crystal, symmetry, functional, static ε_r, experimental value
Ca3SiO4Br2, No. 2, DFT-r2SCAN, 12.4, -
Ag2BeSiS4, No. 82, DFT-r2SCAN, 8.4, -
CaMn3(P2O7)2, No. 14, r2SCAN+U and HSE06, 8.9, -
ordered Hf0.5Zr0.5O2, No. 88, DFT-r2SCAN, 74.2, "Hf0.5Zr0.5O2 (alloy, Pca21): static permittivity 36 (10 nm film, 1 kHz, zero bias, oxygen-rich (10 s ozone dose), ferroelectric, small-signal capacitance)"
BaAu2GeS4, No. 23, r2SCAN and r2SCAN+rVV10, 11.6, -
SrSi(PO4)2, No. 12, DFT-r2SCAN, 9.2, -
BaCl2·H2O, No. 62, DFT-r2SCAN, 8.7, -
MgCoP4O12, C2/c, r2SCAN+U and HSE06, 5.5, -